| formula | case | method | remark | mixing enthalpy ΔH_mix with respect to WSe2 and WS2 in the same 2D structure [meV/atom] |
|---|---|---|---|---|
| W3Se4S2 | sheet | PET-OMat-S (machine-learned potential) | doubtful: the cell and its end members may not have kept one structure | -3.98 |
| W3SeS5 | nanosheet | PET-OMat-S (machine-learned potential) | doubtful: the cell and its end members may not have kept one structure | -0.968 |
| tungsten sulfoselenide | nanosheet | PBEsol | doubtful: the cell and its end members may not have kept one structure | -1.278 |